Simulation summary

Within LAK on r2SCAN geometries, a Ga atom (bonded to 4 O; 3.91 Å from the defect) at an O vacancy (charge +2; the missing O was bonded to 1 Ga and 2 Zn; nearest metals Zn at 2.1 Å, Zn at 3.1 Å, Zn at 3.3 Å, Zn at 3.4 Å and In at 3.4 Å) in amorphous InGaZnO4 of low density (5.24 g/cm³) (remark: such values missed their lab check; a learned potential made the glass; includes a lasting rearrangement of the glass) is found to have a quadrupole coupling C_Q of ⁷¹Ga of 24.1 MHz.